Computed values

With MACE-MPA-0+D3(BJ) (machine-learned potential), we obtain for trigonal CaBaSb4O12 [No. 162] ((0001) in-plane biaxial strain of +0.8%) a volume of 14.9 A^3/atom.